Calculated properties

| Compound | System | Functional | Average DOS within approximately ±0.4 eV of the Fermi level [states/eV per atom] |
|---|---|---|---|
| WC-type TaAs | substitutional C impurity at the As site (C_As), under +1.5% of biaxial strain in the (0001) plane, 25% C | DFT (LDA) | 0.465 |